Simulation summary

DFT (PBEsol) predicts that v_W[0] in scheelite-type BaWO₄ (24-atom cell, from the pure elements) has a formation energy of 17.32 eV.
HSEsol gives the (1 1 0) face of Pt₂Pd₃Cu (space group P4/mmm) (3.9 Å film) a work function of 5.35 eV.